DFT results

1. Ga3AlBAs5 (space group No. 160): HSE06 theoretical smallest direct gap 0.663 eV, hole mass (harmonic mean over directions) 0.166 m_e